Calculated properties

When LiF (Fm-3m) is calculated with r2SCAN+rVV10, the shear modulus is 60 GPa and the Young's modulus is 145 GPa. When LiF (Fm-3m) is measured, the shear modulus is 45 GPa and the Young's modulus is 110 GPa.
We ran r²SCAN on CaCO₃ (calcium carbonate) (P1̄, no. 2) and found that its shear modulus is 29 GPa and its Young's modulus is 77 GPa. As measured, CaCO3 (R-3c) has a Young's modulus of 88.3 GPa (polycrystal, compacted powder, extrapolated to zero porosity, four-point beam bending). As measured, CaCO3 (calcite, R-3c) has a shear modulus of 31.74 GPa (298 K, Hill average of single-crystal stiffnesses, ultrasonic pulse).
When Zn₃Be₃Se₄S₂ (I4̄2d, no. 122) is calculated with r²SCAN, the shear modulus is 44 GPa and the Young's modulus is 111 GPa.
When SnBi₂ (R3̄m, no. 166) is calculated with r2SCAN+rVV10, the shear modulus is 18 GPa and the Young's modulus is 45 GPa.
We ran r²SCAN on BaRuBe₁₂ (Fm3̄c, no. 226) and found that its shear modulus is 43.9 GPa and its Young's modulus is 112 GPa.
When MgMn₂Al (Fm3̄m, no. 225) is calculated with r²SCAN, the shear modulus is 51 GPa and the Young's modulus is 124 GPa.
We ran r²SCAN on Mg2MnVO4 (P2/m) and found that its shear modulus is 104 GPa and its Young's modulus is 260 GPa.
We ran r²SCAN on CaVO₂ (R3̄m, no. 166) and found that its shear modulus is 97 GPa and its Young's modulus is 241 GPa.
When NiFeHTeO₆ (P2₁, no. 4) is calculated with r2SCAN+U, the shear modulus is 86 GPa and the Young's modulus is 219 GPa.
We ran r²SCAN on GaAlO3 (R3c) and found that its shear modulus is 132 GPa and its Young's modulus is 336 GPa.
When Ti₉Mo₃Al₄ (Pmm2, no. 25) is calculated with r²SCAN, the shear modulus is 56 GPa and the Young's modulus is 148 GPa.
When YAl(BO₃)₂ (R3̄, no. 148) is calculated with r²SCAN, the shear modulus is 87 GPa and the Young's modulus is 225 GPa.
We ran r²SCAN on Sr3Sn (Pm-3m) and found that its shear modulus is 23 GPa and its Young's modulus is 52 GPa.
We ran r²SCAN on NaAgSn2F10·2H2O (C2/m) and found that its shear modulus is 10 GPa and its Young's modulus is 25 GPa.
We ran r²SCAN on Zr₂TiO₆ (P1̄, no. 2) and found that its shear modulus is 45 GPa and its Young's modulus is 124 GPa.
When LaMn₂Ni₃ (Cmmm, no. 65) is calculated with r²SCAN, the shear modulus is 49 GPa and the Young's modulus is 128 GPa.
We ran r²SCAN on TiTa₂VCr₅ (P3̄m1, no. 164) and found that its shear modulus is 93 GPa and its Young's modulus is 246 GPa.
We ran r²SCAN on Ag₂TaSbO₆ (C2/m, no. 12) and found that its shear modulus is 28 GPa and its Young's modulus is 74 GPa.
When LiTaNb₂N₄ (Pbcn, no. 60) is calculated with r²SCAN, the shear modulus is 196 GPa and the Young's modulus is 474 GPa.
We ran r²SCAN on Ti₂V₃H (I4̄m2, no. 119) and found that its shear modulus is 40 GPa and its Young's modulus is 107 GPa.
When Cu12Fe17RuO40 (C2/m) is calculated with r²SCAN, the shear modulus is 57 GPa and the Young's modulus is 153 GPa.
We ran r²SCAN on TaRe₂C₂ (R3̄m, no. 166) and found that its shear modulus is 224 GPa and its Young's modulus is 561 GPa.
When Mn₆RhSi (Fm3̄m, no. 225) is calculated with r²SCAN, the shear modulus is 71 GPa and the Young's modulus is 153 GPa.
We ran r2SCAN+U+rVV10 on CuFeGaRhO₅ (P3m1, no. 156) and found that its shear modulus is 53 GPa and its Young's modulus is 147 GPa.
When NaFe₄In₂SbO₁₂ (P2₁/c, no. 14) is calculated with r2SCAN+U, the shear modulus is 70 GPa and the Young's modulus is 185 GPa.
We ran r2SCAN+U on Cr2ThO4 (I41/a) and found that its shear modulus is 68 GPa and its Young's modulus is 181 GPa.
We ran r2SCAN+rVV10 on rock-salt silver(I) iodide and found that its shear modulus is 13 GPa and its Young's modulus is 36 GPa. In the lab, AgI (wurtzite, P63mc) shows a shear modulus of 4.39 GPa (298 K, Hill average of measured single-crystal constants, ultrasonic pulse). In the lab, AgI (β, P63mc) shows a Young's modulus of 12 GPa.
We ran r2SCAN+U on Al₃MoO₆ (Pna2₁, no. 33) and found that its shear modulus is 76 GPa and its Young's modulus is 198 GPa.
When Fe3Co4In (Im-3m) is calculated with PBEsol, the shear modulus is 90 GPa and the Young's modulus is 233 GPa.
We ran r²SCAN on Y6MnTe2 (P-62m) and found that its shear modulus is 32 GPa and its Young's modulus is 81 GPa.
When Co₅Ga₈ (I4̄3m, no. 217) is calculated with LDA, the shear modulus is 59 GPa and the Young's modulus is 160 GPa.
When TaMoN (P4/nmm) is calculated with r²SCAN, the shear modulus is 183 GPa and the Young's modulus is 462 GPa.